Calculated properties

- BeZnSnGeAs4 (I-4), (110) surface: r²SCAN surface energy 0.77 J/m²
- CuAuAl₂Te₄ (001) surface (No. 121): r²SCAN surface energy 0.36 J/m²
- BaSrScTaO₆ (100) surface (No. 82): r²SCAN surface energy 1.34 J/m²
- Ca₂InPb (321) surface (No. 225): r²SCAN (remark: perhaps lowered by a distortion) surface energy 0.57 J/m²
- HfVMo (101) surface (No. 74): r²SCAN surface energy 2.70 J/m²
- chalcopyrite GaAlP₂ (102) surface: r²SCAN surface energy 0.98 J/m²
- Ta₉Os₈AuSn₃Sb₆ (0001) surface (No. 157): r²SCAN (remark: may be polar) surface energy 1.90 J/m²
- BeAl₂Se₄ (111) surface (No. 227): PBEsol surface energy 0.40 J/m²
- Al₆C₅ (101̄2) surface (No. 167): r²SCAN (remark: perhaps lowered by a distortion) surface energy 0.48 J/m²
- Ta₄WAs₅ (123) surface (No. 80): r²SCAN+rVV10 surface energy 1.91 J/m²
- MgCoB4 (Pbam), (111) surface, no spin: r²SCAN surface energy 2.34 J/m²
- Ba₈Pb₂Sn₃Sb₃O₂₄ (210) surface (No. 221): r²SCAN surface energy 0.97 J/m²
- A15 Mo3Ge (Pm-3n), (111) surface: PBEsol surface energy 2.94 J/m²
- B1 cadmium(II) telluride (311) surface: r²SCAN+rVV10 (remark: perhaps lowered by a distortion) surface energy 0.40 J/m²
- ErMgHg₂ (211) surface (No. 225): LDA surface energy 1.23 J/m²
- KNaCu6S4 (C2/m), (11-4) surface: r²SCAN+rVV10 surface energy 0.59 J/m²
- ScCuAl₄ (113) surface (No. 123): r²SCAN surface energy 1.23 J/m²
- GeSi₁₁C₁₂ (100) surface (No. 115): r²SCAN (remark: may be polar) surface energy 3.14 J/m²
- Ir₂B (210) surface (No. 136): r²SCAN (remark: perhaps lowered by a distortion) surface energy 1.28 J/m²
- Pb₄Sn₂TaSbO₁₃ (011) surface (No. 4): r²SCAN (remark: may be polar) surface energy 1.02 J/m²
- Ta2Nb6O (I4/mmm), (103) surface: r²SCAN surface energy 2.42 J/m²
- ThRu4Sb2As10 (C2/m), (100) surface: r²SCAN surface energy 1.07 J/m²
- TlY₄InTe₈ (0001) surface (No. 166): r²SCAN+rVV10 surface energy 0.14 J/m²
- Bi₂SbTe (101̄7) surface (No. 166): r²SCAN+rVV10 surface energy 0.41 J/m²